tetragonal ordered Sn0.5Ge0.5O2 (P-421m); optB88-vdW; mean electron effective mass 0.20 m_e
calcite CaCO3 (R-3c), +1.6% biaxial strain in the (0001) plane; DFT (PBE); mean electron effective mass 1.71 m_e
monoclinic ordered Ge0.4Si0.6 (C2/m), -1% equibiaxial strain in (001); r2SCAN meta-GGA; mean electron effective mass 0.26 m_e
monoclinic MgCd2ZnO4 (Pm), under uniaxial strain of +1% in the [001] direction; DFT (PBE); mean electron effective mass 0.14 m_e
monoclinic HfSiO4 (C2), at a pressure of 3 GPa; DFT-LDA (remark: doubtful); mean electron effective mass 0.90 m_e
monoclinic Sc2In3AlN6 (Pm), uniaxial ε_[100] = +2%, ε_⊥ = 0; DFT (PBEsol); mean electron effective mass 0.25 m_e
monoclinic HfMoO5 (C2); DFT (PBEsol); mean electron effective mass 2.26 m_e
orthorhombic Na3VP2Cl2 (Fmm2); DFT (PBE) (remark: doubtful); mean electron effective mass 3.46 m_e
In2Ga2P3As (Pm); DFT (PBE); mean electron effective mass 0.06 m_e
Li2HgGeO4 (C2221); DFT (PBE); mean electron effective mass 0.39 m_e
monoclinic ordered Sn0.25Ge0.75Se (Pm); rSCAN; mean electron effective mass 0.23 m_e
ReO3-type WO3, +1% biaxial strain parallel to (001), zero out-of-plane strain; DFT (PBE) (remark: doubtful); mean electron effective mass 0.25 m_e; vs observed: unstrained WO3 (P21/c): electron mass = 0.9 m_e (298 K, approximate value)
In2Ga3Al3N8 (Pm); r2SCAN meta-GGA; mean electron effective mass 0.21 m_e
β-TaNO (P21/c), +0.75% uniaxial strain along [100]; DFT-LDA; mean electron effective mass 0.82 m_e
rhombohedral ordered Sc0.5Al0.5N (R-3m); mBJ; mean electron effective mass 0.47 m_e
monoclinic MgCdZn2O4 (Pm), +1.6% biaxial strain parallel to (001), zero out-of-plane strain; DFT (PBE); mean electron effective mass 0.16 m_e
rhombohedral ordered AlP0.5Sb0.5 (R3m), under uniaxial strain of -1% in the [0001] direction; WC; mean electron effective mass 0.14 m_e
trigonal CdZnSSe (P3m1), uniaxial ε_[0001] = +3.6%, ε_⊥ = 0; DFT-LDA (remark: doubtful: the gap is so narrow that the bands may be inverted); mean electron effective mass 0.06 m_e
orthorhombic ordered Ge0.25Si0.75O2 (Pmmm), +2.4% biaxial strain parallel to (001), zero out-of-plane strain; GLLB-SC; mean electron effective mass 0.42 m_e
double perovskite Ca2TiSiO6, +1.5% equibiaxial strain in (001); DFT (PBEsol); mean electron effective mass 1.00 m_e
triclinic CdZnNbVO7 (P1), -3% equibiaxial strain in (001); DFT (PBEsol); mean electron effective mass 1.97 m_e
trigonal MgCdZn2S4 (P3m1), +1.5% biaxial strain parallel to (0001), zero out-of-plane strain; mBJ; mean electron effective mass 0.29 m_e
monoclinic Hg2SO4 (P2/c), -3% equibiaxial strain in (001); r²SCAN+D3(BJ); mean electron effective mass 0.40 m_e
triclinic Zn4HfGeSi2N8 (P1); vdW-DF-cx; mean electron effective mass 0.30 m_e